First-principles data

[r2SCAN with spin–orbit coupling] BaCu2S2 (Pnma): VB spin splitting = 0.00 meV, linear-in-k valence-band spin-splitting parameter = 0.00 eV Å, spin splitting ΔCB = 0.00 meV, spin-splitting coefficient αCB = 0.00 eV Å